DFT results

| compound | symmetry | theory | heat of formation [eV atom⁻¹] | expt. |
|---|---|---|---|---|
| Ba₃Li₄Sb₄ | Immm | r2SCAN+rVV10 | -1.07 | - |
| Ruddlesden–Popper Nd₂O₅S₂Ti₂ | - | r²SCAN | -3.16 | - |
| S₄Sc₂Zn thiospinel | - | HSE | -1.81 | - |
| CIY | C2/m | r2SCAN+rVV10 | -1.06 | - |
| Cu₃NbO₄ | Cmmm | r2SCAN+rVV10 | -1.42 | - |
| Al₃O₆Y | C2/m | r²SCAN | -3.40 | - |
| BaGa₂Te₄ | C222 | r2SCAN+rVV10 | -0.82 | - |
| GeLi₂Pb | Fm3̄m | r2SCAN+rVV10 | -0.22 | - |
| tetragonal barium peroxide | I4/mmm | r²SCAN | -2.09 | formation enthalpy = -2.18 eV/atom (tetragonal, 298 K) |
| Al₂TaZn | I4/mmm | r²SCAN | -0.22 | - |
| Cs₂Se₃Te | Cm | r2SCAN+rVV10 | -0.85 | - |
| molybdenum dihydride (MoH₂) | P6₃mc | r²SCAN | 0.06 | - |
| Cs₂F₆Po | P3̄m1 | r²SCAN | -2.73 | - |
| silver hexafluorosilicate (Ag₂SiF₆) | Fm3̄m | vdW-DF-cx | -2.21 | - |
| Cu₄I₂S | P2₁ | r2SCAN+D4 | -0.17 | - |
| BaSrCu2 | R3m | r2SCAN+rVV10 | -0.03 | - |
| rock-salt lithium chloride | - | r²SCAN | -2.07 | formation enthalpy = -96 kcal/mol (NaCl structure, 298 K) |
| Cs₂FH₂N | Cm | r2SCAN+rVV10 | -1.25 | - |
| AlBe₂La | R3m | r²SCAN | -0.12 | - |
| OSn₃Ti₅ | P6₃/mcm | r²SCAN | -0.92 | - |
| AuInS₂ | R3̄m | r²SCAN | -0.53 | - |
| AuLaSb₂ | P4/nmm | r2SCAN+rVV10 | -0.87 | - |
| PtZn₂ | P4/mmm | r²SCAN | -0.50 | - |
| BaBe2Cl6 | P1 | r2SCAN+rVV10 | -2.12 | - |
| BrH₄I₃Sr₄ | Pmm2 | r2SCAN+rVV10 | -1.44 | - |
| GaLa₃O₆ | Cmc2₁ | r²SCAN | -3.34 | - |
| Ge₂InYb₂ | P4/mbm | r²SCAN | -0.72 | - |
| H₂Li₂Pt | Immm | r²SCAN | -0.55 | - |
| NdSb2 | Cmce | r2SCAN+rVV10 | -0.97 | - |
| AlAs₂CuLi₂ | Ibam | r2SCAN+rVV10 | -0.58 | - |
| InMg₃ | Fm3̄m | GGA-PBE | -0.04 | - |
| BaBeSn₃ | Pm3̄m | r²SCAN | -0.04 | - |